According to r²SCAN shifted to the HSE06 gap, Ra3Ir2H12 [P-3m1] has a n(E ⊥ c) at 589 nm of 2.04 and a RI at 589 nm (along c) of 2.02.